The band of the C-C stretch of CH2 bonded to two C (mixed with the bend of CH bonded to two C and Ru; one mode per cell) at the reacting site after the step Ru(chd)(CO)3 → Ru(chd)(CO)2* + CO (chd = 1,3-cyclohexadiene) on α-cristobalite SiO2(101) with 4.9 single silanols per nm² (1.6 nm² cell) was studied in rev-vdW-DF2 (remark: not checked against measurements; the product may have lower forms), where its infrared band strength per cell for out-of-plane polarisation equals 3.5 km/mol.